Simulation summary

According to LAK on r2SCAN geometries, an O atom (bonded to 1 Ga and 3 Zn; 2.81 Å from the defect) at an O vacancy (charge +2; the missing O was bonded to 2 Ga and 1 Zn; nearest metals Ga at 2.1 Å, Zn at 2.2 Å, Ga at 2.6 Å, Zn at 3.0 Å and In at 3.2 Å) in a-InGaZnO$_4$ (remark: such values missed their lab check; a learned potential made the glass) has a quadrupole coupling C_Q of ¹⁷O of -3.06 MHz.